DFT results

r²SCAN gives the (111) face of Ni1 Sc2 Si3 (Fmmm) an adsorption energy of intact H2 (r²SCAN) of -0.20 eV.
r²SCAN gives N1 Ti1 Zr2 (P63/mmc) a calculated density of 6.03 g cm⁻³, an energy relative to competing phases of 156 meV/atom, a cohesive energy (E_coh) of 6.13 eV atom⁻¹ and a DOS(E_F) of 0.66 per eV per atom.
r²SCAN+rVV10 gives the (010) face of α-tetraarsenic tetrasulfide an ionization energy of 5.77 eV.
r²SCAN+rVV10 predicts that La2 Mg5 Zn12 (R-3m) has a calculated density of 5.78 g cm⁻³, an energy relative to competing phases of 35 meV/atom, a cohesive energy (E_coh) of 2.21 eV atom⁻¹ and a DOS(E_F) of 0.28 per eV per atom.